| crystal | system | functional | remark | result |
|---|---|---|---|---|
| pristine Ru(0001) | reaction Hf(OtBu)4 → Hf(OtBu)3* + OtBu* (Hf(OtBu)4 = tetrakis(tert-butoxo)hafnium) at a full inhibitor layer of bis(dimethylamino)dimethylsilane (bound by SiMe2(NMe2)2 → SiC6H17N2* + ½ H2; 1.9 per nm²), less one molecule per cell,, lateral cell area 1.57 nm², under 10 Pa of gas | transition-state theory on rev-vdW-DF2//r2SCAN+rVV10 | not checked against measurements; a product has no bond to the surface, and might desorb; the product can fall back, so it assumes a further step that takes 1 s; with estimated vibrations | log10 of the net rate per site in s⁻¹, ignoring competing reactions (150 °C) -27.7; log10 of the net rate per site in s⁻¹, ignoring competing reactions (250 °C) -25.8; log10 of the net rate per site in s⁻¹, ignoring competing reactions (350 °C) -24.5 |
| a-SiO2 (4.1 OH/nm²) | reaction O-[C4H12NSi]* + Hf(OiPr)4 → O-Hf(OiPr)3* + [C4H12NSi]OiPr (Hf(OiPr)4 = tetraisopropoxohafnium) at a full inhibitor layer of bis(dimethylamino)dimethylsilane (bound by SiMe2(NMe2)2 + H* → SiC4H12N* + C2H7N; 2.1 per nm²), lateral cell area 1.45 nm², under 10 Pa of gas | transition-state theory on rev-vdW-DF2//r2SCAN+rVV10 | not checked against measurements; an unconfirmed saddle; one patch of a glass that a learned potential made; the slab has a lower form; with estimated vibrations | log10 of the net rate per site in s⁻¹, ignoring competing reactions (150 °C) -17.5; log10 of the net rate per site in s⁻¹, ignoring competing reactions (250 °C) -15.2; log10 of the net rate per site in s⁻¹, ignoring competing reactions (350 °C) -13.5 |
| amorphous Si3N4 with 4.3 NH2 and 4.3 NH per nm² | reaction NH2* + toluidine → C7H8N* + NH3 (toluidine = p-toluidine), 1.16 nm² cell, gas at 10 Pa | transition-state theory on optB88-vdW//r2SCAN+rVV10 | r2SCAN+rVV10 missed its lab check on sticking probabilities; crowded by its periodic images; its edge-sharing tetrahedra may be unusually reactive; one patch of a glass that a learned potential made; the slab has a lower form; with estimated vibrations | log10 of the net rate per site in s⁻¹, ignoring competing reactions (150 °C) -11.5; log10 of the net rate per site in s⁻¹, ignoring competing reactions (250 °C) -9.7; log10 of the net rate per site in s⁻¹, ignoring competing reactions (350 °C) -8.4; log10 of the net rate per site in s⁻¹, ignoring competing reactions (450 °C) -7.5 |
| pristine W(110) | reaction SiH2(NEt2)2 → SiH2(NEt2)* + NEt2* (SiH2(NEt2)2 = bis(diethylamino)silane), lateral cell area 1.13 nm², under 10 Pa of gas | transition-state theory on r2SCAN+rVV10 | this method missed its lab check on sticking probabilities; crowded by its periodic images; the product can fall back, so it assumes a further step that takes 1 s; with estimated vibrations | log10 of the net rate per site in s⁻¹, ignoring competing reactions (150 °C) -2.8; log10 of the net rate per site in s⁻¹, ignoring competing reactions (250 °C) -2.2; log10 of the net rate per site in s⁻¹, ignoring competing reactions (350 °C) -1.9; log10 of the net rate per site in s⁻¹, ignoring competing reactions (450 °C) -1.6 |
| a-HfO2 (6.7 OH/nm²) | reaction Hf(NMe2)4 → HfC8H24N4(H)* (in which the surface's O-H bond parts, with what it took from the surface in brackets; Hf(NMe2)4 = tetrakis(dimethylamido)hafnium) at a full inhibitor layer of methanethiol (bound by MeSH + OH* → CH3S* + H2O; 3.3 per nm²), less one molecule per cell,, lateral cell area 1.19 nm², under 10 Pa of gas | transition-state theory on rev-vdW-DF2//r2SCAN+rVV10 | not checked against measurements; one patch of a glass that a learned potential made; the product can fall back, so it assumes a further step that takes 1 s; with estimated vibrations | log10 of the net rate per site in s⁻¹, ignoring competing reactions (150 °C) -2.7; log10 of the net rate per site in s⁻¹, ignoring competing reactions (250 °C) -6.2; log10 of the net rate per site in s⁻¹, ignoring competing reactions (350 °C) -8.5 |
| amorphous Al2O3 with 7.2 OH per nm² | reaction W(CO)6 → W(CO)5* + CO at a full inhibitor layer of (dimethylamino)trimethylsilane (bound by SiMe3(NMe2) + H* → SiC3H9* + C2H7N; 2.7 per nm²), 1.11 nm² cell, gas at 10 Pa | transition-state theory on ωB97M-V//r2SCAN+rVV10 | not checked against measurements; one patch of a glass that a learned potential made; the slab has a lower form; with estimated vibrations | log10 of the net rate per site in s⁻¹, ignoring competing reactions (150 °C) -26.6; log10 of the net rate per site in s⁻¹, ignoring competing reactions (250 °C) -21.7; log10 of the net rate per site in s⁻¹, ignoring competing reactions (350 °C) -18.3 |